Computed values

Q: What does r²SCAN give for an O atom (bonded to 2 In, 1 Ga and 1 Zn; 3.42 Å from the defect) at interstitial H (charge -1; as H on metal; nearest metals In at 1.8 Å, In at 1.9 Å, Ga at 3.1 Å, Ga at 3.2 Å and Zn at 3.4 Å) in a-InGaZnO4 (remark: such values missed their lab check; a learned potential made the glass; usually not the lowest form at this charge; includes a lasting rearrangement of the glass)?
A: The nuclear quadrupole coupling constant C_Q of ¹⁷O is -3.16 MHz and the EFG tensor asymmetry is 0.15.

Q: What does HSE06 on r2SCAN geometries give for an O atom (of a hydroxyl; neighbours Zn at 2.00 Å (which has 4 O), In at 2.10 Å (5 O), Zn at 2.47 Å (4 O); H at 0.978 Å; 0.98 Å from the defect) at interstitial H (charge -1; as a hydroxyl; nearest metals In at 2.4 Å, In at 2.5 Å, Ga at 2.6 Å, Zn at 2.7 Å and Zn at 2.8 Å) in amorphous In-Ga-Zn oxide (In:Ga:Zn = 3:1:2) (remark: such values missed their lab check; a learned potential made the glass; metals trap two of the electrons, and in HSE06 such forms are almost never as stable as charge +1)?
A: The nuclear quadrupole coupling constant C_Q of ¹⁷O is -5.28 MHz and the EFG tensor asymmetry is 0.89.

Q: What does r²SCAN give for an O atom (bonded to 3 In and 1 Zn at 2.07 to 2.21 Å) in amorphous In-Ga-Zn-O (In:Ga:Zn = 5:1:3) (pristine structure from quench run 2) (remark: such values missed their lab check; a learned potential made the glass)?
A: The nuclear quadrupole coupling constant C_Q of ¹⁷O is -2.65 MHz and the EFG tensor asymmetry is 0.29.

Q: What does LAK on r2SCAN geometries give for an O atom (bonded to 1 Ga and 2 Zn at 1.88 to 1.99 Å) in amorphous Ga-Zn oxide (Ga:Zn = 1:2) (defect-free, quenched sample 2) (remark: such values missed their lab check; a learned potential made the glass)?
A: The nuclear quadrupole coupling constant C_Q of ¹⁷O is 4.72 MHz.

Q: What does r2SCAN with semicore states give for an O atom (bonded to 4 In at 2.15 to 2.27 Å) in amorphous In-Ga-Zn-O (In:Ga:Zn = 2:1:1) (pristine structure from quench run 3) (remark: such values missed their lab check; a learned potential made the glass; the sign means little, as η is near 1)?
A: The nuclear quadrupole coupling constant C_Q of ¹⁷O is 1.73 MHz.

Q: What does LAK on r2SCAN geometries give for an O atom (bonded to 3 In and 1 Ga; 3.48 Å from the defect) at an O vacancy holding one H (charge +1; as H on metal; the missing O was bonded to 4 In; nearest metals In at 2.2 Å, In at 2.2 Å, In at 2.5 Å, In at 3.1 Å and Zn at 3.4 Å) in amorphous In-Ga-Zn oxide (In:Ga:Zn = 10:1:1) (remark: such values missed their lab check; a learned potential made the glass; the sign means little, as η is near 1)?
A: The nuclear quadrupole coupling constant C_Q of ¹⁷O is 2.11 MHz.

Q: What does LAK on r2SCAN geometries give for an O atom (bonded to 2 In, 1 Ga and 1 Zn; 3.97 Å from the defect) at an O vacancy (charge 0; the missing O was bonded to 1 In and 2 Ga; nearest metals Ga at 1.6 Å, In at 1.7 Å, Ga at 2.4 Å, Zn at 2.6 Å and In at 3.4 Å) in amorphous In-Ga-Zn-O (In:Ga:Zn = 3:1:1) (remark: such values missed their lab check; a learned potential made the glass; the sign means little, as η is near 1)?
A: The nuclear quadrupole coupling constant C_Q of ¹⁷O is -3.18 MHz.

Q: What does r2SCAN with semicore states give for an O atom (bonded to 2 In and 2 Zn at 1.90 to 2.21 Å) in amorphous indium zinc oxide with an atomic In:Zn ratio of 1:1 (pristine structure from quench run 4) (remark: such values missed their lab check; a learned potential made the glass)?
A: The nuclear quadrupole coupling constant C_Q of ¹⁷O is -0.85 MHz.

Task: estimate the LAK on r2SCAN geometries result for an O atom (bonded to 4 Ga at 1.94 to 2.06 Å) in a-Ga2O3 (pristine structure from quench run 2) (remark: such values missed their lab check; a learned potential made the glass).
Answer: nuclear quadrupole coupling constant C_Q of ¹⁷O -1.89 MHz

Task: estimate the r²SCAN result for an O atom (bonded to 1 In and 3 Zn; 3.93 Å from the defect) at interstitial H (charge -1; as H on metal; nearest metals In at 1.8 Å, Ga at 2.7 Å, Ga at 2.7 Å, Zn at 2.8 Å and Zn at 2.9 Å) in amorphous In-Ga-Zn-O (In:Ga:Zn = 1:3:2) (remark: such values missed their lab check; a learned potential made the glass; usually not the lowest form at this charge).
Answer: nuclear quadrupole coupling constant C_Q of ¹⁷O -2.36 MHz and EFG tensor asymmetry 0.40

Q: What does HSE06 on r2SCAN geometries give for an O atom (bonded to 2 In and 1 Ga at 1.87 to 2.21 Å) in amorphous indium gallium oxide with an atomic In:Ga ratio of 1:1 (pristine structure from quench run 1) (remark: such values missed their lab check; a learned potential made the glass)?
A: The nuclear quadrupole coupling constant C_Q of ¹⁷O is 4.00 MHz.

Task: estimate the LAK on r2SCAN geometries result for an O atom (bonded to 3 In at 2.04 to 2.09 Å) in a-In2O3 (pristine structure from quench run 1) (remark: such values missed their lab check; a learned potential made the glass).
Answer: nuclear quadrupole coupling constant C_Q of ¹⁷O 3.24 MHz